ZrS2 (P4_2/nmc, tetragonal) by PBE+D2 (remark: doubtful: it includes the strain energy of another functional's geometry) => energy per atom referenced to the Fm-3m structure -64.53 meV per atom